formula  symmetry  theory  result
In2AlGaTe4  C2  DFT-PBEsol  theoretical density 5.401 g/cm^3; average nearest-neighbor distance 2.771 angstrom; unit-cell edge length a 11.80 angstrom; cell length b 6.489 angstrom; c 7.547 angstrom; lattice angle β of the conventional cell 117.1 deg
Ba3AlO  Pm-3m  DFT (r2SCAN)  theoretical density 4.621 g/cm^3; average nearest-neighbor distance 2.960 angstrom; unit-cell edge length a 5.468 angstrom; ⟨dNN⟩ (Al site, 12-fold coordination) 3.866 angstrom